{"formula": "surface-hydroxylated bixbyite-structured In2O3(111) bearing 3.4 bridge-bonded OH per nm²", "case": "surface In atom (bonded to 5 O; 1.5 Å below the adsorbate-free surface's top heavy atom) beside the adsorbed product of the step O-H* + InMe3 → O-InMe2* + CH4, surface coverage 0.56 nm⁻²", "xc": "HSE06 ΔSCF on r2SCAN+rVV10 geometries", "remark": "its lab check passed, but had no case like this; the product may have lower forms", "In 3d5/2 relative binding energy (substrate line set to zero) [eV]": 0.54}
{"formula": "SiO2(10-10) (α-quartz) hydroxylated with 7.6 vicinal silanols per nm²", "case": "In atom (in C2H6In; bonded to 2 C, and to 2 O of the surface) of the adsorbed product of the step O-H* + InMe3 → O-InMe2* + CH4, surface coverage 0.76 nm⁻²", "xc": "PBEsol ΔSCF on r2SCAN+rVV10 geometries", "remark": "not checked against measurements; the product may have lower forms", "indium 3d5/2 core-electron binding energy relative to that of In bonded to 3 C in an isolated In(CH₃)₃ molecule [eV]": 0.03}